Calculations on Rb$_{2}$Cu$_{2}$HfS$_{4}$ in C222 with PBEsol yield an electron effective mass of 0.52 mₑ.

Calculations on AlNbO$_{4}$ in Pnc2 with r²SCAN (remark: doubtful) yield an electron effective mass of 3.25 mₑ.

Calculations on NaHSe in P2$_{1}$/m with EV93 yield an electron effective mass of 0.34 mₑ.

Calculations on BaSrCdAs$_{2}$ in Cmc2$_{1}$ with r²SCAN+D3(BJ)-ATM yield an electron effective mass of 0.16 mₑ.

With TM, we obtain for Rb$_{2}$AgCl$_{7}$ in I4/mmm an electron effective mass of 0.39 mₑ.

Calculations on RbAgZnS$_{2}$ in C2/c with r²SCAN+D4+SOC yield an electron effective mass of 0.22 mₑ.

With PBEsol, we obtain for KGaC$_{2}$O$_{6}$ in R$\bar{3}$ an electron effective mass of 1.06 mₑ.

Calculations on ordered CdSnP$_{1.5}$Sb$_{0.5}$ in C2 with mBJ yield an electron effective mass of 0.08 mₑ.

Calculations on Na$_{2}$ZnSnCl$_{6}$ in R3 with PBEsol yield an electron effective mass of 0.67 mₑ.

With PBEsol, we obtain for LaScAg$_{2}$F$_{8}$ in I4/mmm an electron effective mass of 0.58 mₑ.

Calculations on CaGeTe$_{2}$ in P4/mmm with r²SCAN yield an electron effective mass of 0.09 mₑ.

With r²SCAN, we obtain for In$_{3}$P$_{2}$As in Imm2 an electron effective mass of 0.05 mₑ.

Calculations on RbTlInNbTe4 in I222 with TASK (remark: doubtful) yield an electron effective mass of 0.87 mₑ.

With rVV10, we obtain for Ga2TeS in P63mc an electron effective mass of 0.21 mₑ.

With HSE06, we obtain for Ca2SnSe3 in P-3m1 an electron effective mass of 0.25 mₑ.

With r²SCAN, we obtain for PbHg$_{2}$ZnS$_{4}$ in Pmm2 an electron effective mass of 0.26 mₑ.